Simulation summary

tetragonal Zr$_{5}$TaZn$_{4}$ (space group P4/mmm), neutral zirconium vacancy defect ($\mathrm{Vac_{Zr}}$) (site 1 of 3), 40-atom supercell, referenced to the pure elements by r2SCAN+D3(BJ)-ATM (remark: doubtful: it includes the strain energy of another functional's geometry) → formation energy 2.50 eV
tetragonal WRhPt$_{14}$ (space group P4/mmm), neutral platinum vacancy defect ($\mathrm{Vac_{Pt}}$) (site 4 of 5), 32-atom supercell, referenced to the pure elements by r2SCAN+SOC (remark: doubtful: it includes the strain energy of another functional's geometry) → formation energy 0.94 eV
rhombohedral TaSiC$_{2}$ (space group R3m), neutral carbon vacancy defect ($\mathrm{Vac_{C}}$) (site 3 of 8), 48-atom supercell, referenced to the pure elements by DFT-r2SCAN → formation energy 2.59 eV
monoclinic ordered In$_{0.5}$Ga$_{0.5}$N (space group Pc), neutral gallium vacancy defect ($\mathrm{Vac_{Ga}}$) (site 1 of 2), 32-atom supercell, referenced to the pure elements by r2SCAN+D3(BJ)-ATM → formation energy 7.52 eV
tetragonal K$_{4}$RhO$_{5}$ (space group I4), neutral copper interstitial ($\mathrm{Cu_{i}}$), 30-atom supercell, referenced to the pure elements by DFT-r2SCAN → formation energy 0.72 eV
tetragonal HfNbRh$_{6}$ (space group P4/mmm), neutral antisite hafnium on the niobium sublattice ($\mathrm{Hf_{Nb}}$), 32-atom supercell, referenced to the pure elements by DFT-PBEsol → formation energy -0.69 eV
monoclinic Mg$_{2}$HgZn$_{2}$S$_{5}$ (space group Cm), neutral sulfur vacancy defect ($\mathrm{Vac_{S}}$) (next to 3 Mg and 1 Zn), 30-atom supercell, referenced to the pure elements by N12 (remark: doubtful: it includes the strain energy of another functional's geometry) → formation energy 3.93 eV
Fe4Pt3Pd (space group P4/mmm), neutral Pd vacancy, 32-atom cell, from the pure elements by DFT-r2SCAN (remark: doubtful: it includes the strain energy of another functional's geometry) → formation energy 1.75 eV
tetragonal NaTaN$_{2}$ (space group I$\bar{4}$2d), neutral sodium vacancy defect ($\mathrm{Vac_{Na}}$), 32-atom supercell, referenced to the pure elements by DFT-HSE06 (remark: doubtful: it includes the strain energy of another functional's geometry) → formation energy 3.89 eV
triclinic CaPd$_{2}$Au$_{10}$ (space group P$\bar{1}$), neutral gold vacancy defect ($\mathrm{Vac_{Au}}$) (14-fold site), 26-atom supercell, referenced to the pure elements by DFT-HSE06 (remark: doubtful: it includes the strain energy of another functional's geometry) → formation energy 0.62 eV
TiSn4S9Se (space group P1), neutral Sn-on-S antisite (site 9 of 9), 30-atom cell, from the pure elements by PET-OMat-S+D3(BJ) (machine-learned potential) → formation energy 1.71 eV
trigonal ordered CdSe$_{0.5}$Te$_{0.5}$ (space group P3m1), neutral cadmium vacancy defect ($\mathrm{Vac_{Cd}}$) (next to 1 Se and 3 Te), 36-atom supercell, referenced to the pure elements by vdW-DF (remark: doubtful: it includes the strain energy of another functional's geometry) → formation energy 1.52 eV